First-principles data

rev-vdW-DF2 predicts that CH3C adsorbed on Pt(111) (1.29 nm² surface supercell) has a Φ(θ = 6.2 nm⁻²) of 3.62 eV, a mean net charge per adsorbate from Bader analysis, coverage 6.2 per nm² of -0.11 e, a Φ(θ = 7.8 nm⁻²) of 3.35 eV, a mean net charge per adsorbate from Bader analysis, coverage 7.8 per nm² of -0.14 e, a Φ(θ = 8.6 nm⁻²) of 3.29 eV and a mean net charge per adsorbate from Bader analysis, coverage 8.6 per nm² of -0.15 e.

rev-vdW-DF2//r2SCAN+rVV10 predicts that bare Cu(100) following bromine adsorption, 15.8 × 10¹⁴ cm⁻² Br added (surface unit cell of 1.01 nm²) (remark: a rebuilt layer, which a real surface needn't reach; r2SCAN+rVV10 missed its lab check on level shifts) has a work function Φ of 5.57 eV and a ΔWF vs. unmodified surface of 0.81 eV.